Crystal; Symmetry; Method; Density of states within about 0.2 eV of the Fermi energy [states/eV per atom]
epsilon-Ag3Sn; Pmmn; DFT (PBEsol); 0.276